Calculated properties

When Cd2BiPTe6 (P31m) is calculated with PBEsol+D3(BJ), the density of states within about 0.2 eV of the Fermi level is 0.469 states/eV per atom.
We ran WC on In4NPAs2 (P1) (remark: doubtful: it includes the strain energy of another functional's geometry) and found that its energy relative to the Pm order with 62% unlike pairs is 4.767 meV/atom.